Simulation summary

1. YScN$_2$ [P4/mmm, tetragonal]: PBEsol (remark: without LO-TO splitting) highest optical phonon frequency at Γ 527 cm-1
2. Zn$_3$SeTe$_2$ [I$\bar{4}$m2, tetragonal]: PBE (remark: without LO-TO splitting) highest optical phonon frequency at Γ 200 cm-1
3. Nb6InSn [Pm-3]: MACE-MPA-0 (machine-learned potential) (remark: without LO-TO splitting) highest optical phonon frequency at Γ 120 cm-1
4. hexagonal K$_3$Sb, at 4.5 gigapascals: vdW-DF-cx (remark: without LO-TO splitting) highest optical phonon frequency at Γ 182 cm-1